First-principles data

TiTaN2 (I41/amd), interstitial H, under 1 bar of H2, if no compound forms by PBEsol on rescaled r2SCAN geometries (remark: not checked against measurements; the real crystal is probably full of vacancies, unlike this ideal one) -> log₁₀ ceq (dissolved H atoms per host atom, T = 100 °C) -36.4, log₁₀ ceq (dissolved H atoms per host atom, T = 400 °C) -21.8, log₁₀ ceq (dissolved H atoms per host atom, T = 800 °C) -15.1